Calculated properties

With r2SCAN on HSE06 geometries, we obtain for a complex of yttrium on the hafnium site and indium on the hafnium site (Y_Hf–In_Hf) in baddeleyite-type hafnia (charge -1, spin 1/2, about C1 symmetry, nucleus: O with 3 Hf at 2.06 to 2.13 Å, 2.54 Å from the atom with the most spin) (remark: this charge is never the stable one; in a test radical the isotropic part was over 25% off the all-electron value) an isotropic ¹⁷O hyperfine coupling a of -17.6 MHz and an axial ¹⁷O hyperfine coupling b (A∥ = a + 2b) of -14.9 MHz.